{"compound": "orthorhombic Rh2Sb (100)", "space_group": "Pnma", "system": "5.7 Å thick", "method": "rev-vdW-DF2", "remark": "doubtful: it includes the strain energy of another functional's geometry", "E_surf [J/m2]": 0.5}
{"compound": "monoclinic Rb2MoO2S2", "space_group": "C2/c", "system": "Nb atom occupying a Mo lattice site, substituted fraction x = 1/4", "method": "r2SCAN+D3(BJ)", "substitutional energy [eV]": -0.2}
{"compound": "orthorhombic Ti2TaGe6 (001)", "space_group": "C222", "system": "6.7 Å thick", "method": "HSE06 hybrid DFT", "remark": "doubtful: it includes the strain energy of another functional's geometry", "E_surf [J/m2]": 1.8}
{"compound": "triclinic Si5CGe4", "space_group": "P1", "system": "As atom occupying a Ge lattice site (site 4 of 4), substituted fraction x = 1/12", "method": "r2SCAN meta-GGA", "substitutional energy [eV]": 0.5}